Fe2MoO6 [Cc]
functional: r2SCAN+U
magnetic moment: 0.00 μB/atom

Fe2SiO5 [I4_1/amd, #141]
functional: r2SCAN+U
magnetic moment: 0.00 μB/atom

Fe-Pt-Ga compound FePtGa [P6_3/mmc, #194]
functional: r²SCAN
magnetic moment: 1.04 μB/atom

CrRhSn2 [P-4n2]
functional: r²SCAN
magnetic moment: 0.00 μB/atom

molybdenum gallium carbide Mo3GaC2 [P-6m2, #187]
functional: r²SCAN
magnetic moment: 0.00 μB/atom

BeP2N4 (beryllium phosphorus nitride) [I-42d, #122]
functional: HSE06
magnetic moment: 0.00 μB/atom

strontium calcium silicide SrCa4Si2 [I4/mmm, #139]
functional: r²SCAN
magnetic moment: 0.00 μB/atom

Ge2MoO6 [C2/c, #15]
functional: r2SCAN+U
magnetic moment: 0.22 μB/atom